We ran LAK on r²SCAN geometries on the 12 In atoms in amorphous phase of In-Ga-Zn-O with 1:1:4 cation stoichiometry (quenched structure 5, no defects) (remark: such values missed their lab check, which had only other elements; a learned potential made the glass) and found that its mean absolute ¹¹⁵In quadrupolar coupling constant C_Q over all sites is 171 MHz, its average magnitude of C_Q(¹¹⁵In) for the 8 In atoms bonded to 5 O is 174 MHz and its average magnitude of C_Q(¹¹⁵In) for the 3 In atoms bonded to 6 O is 158 MHz.